## Bi3Ca2 (C2/m, no. 12), (110) facet, film 12.0 angstroms in thickness
DFT (LDA) results
remark: doubtful: it includes the strain energy of another functional's geometry
γ_surf: 0.5 J/m2

## Hf5In2Nb (I4/mmm, no. 139), (100) facet, film 8.7 angstroms in thickness
DFT-HSE06 results
remark: doubtful: it includes the strain energy of another functional's geometry
γ_surf: 1.7 J/m2

## Pt3Ag7 (Pmm2), (110) surface, 6.9 Å film
DFT-PBEsol results
γ_surf: 1.3 J/m2

## LaPb (I41/amd), (001) surface, 22.1 Å film
HSE12 results
remark: doubtful: it includes the strain energy of another functional's geometry
γ_surf: 0.5 J/m2

## Pt2Sc3 (P-3m1, no. 164), (10-10) facet, film 15.7 angstroms in thickness
DFT-r2SCAN results
γ_surf: 1.8 J/m2

## Cd2GeSe4 (I-42m, no. 121), (101) facet, film 10.5 angstroms in thickness
r2SCAN+rVV10 results
remark: doubtful: it includes the strain energy of another functional's geometry
γ_surf: 0.4 J/m2

## Ru2Co (P-3m1), (0001) surface, 18.9 Å film
DFT-PBEsol results
γ_surf: 2.8 J/m2

## iron diantimonide (Pnnm, no. 58), (010) facet, film 16.1 angstroms in thickness
DFT (LDA) results
remark: doubtful: it includes the strain energy of another functional's geometry
γ_surf: 1.4 J/m2